Computed values

When CrGaO3 (R3c) is calculated with LDA+U, the largest spin moment on one atom is 2.850 μB. When Gd2Bi4O8ICl (I4/mmm, no. 139) is calculated with PBEsol, the largest spin moment on one atom is 6.776 μB and the energy of mixing from GdBi2O4I and GdBi2O4Cl in the P4/mmm structure is 7.713 meV/atom.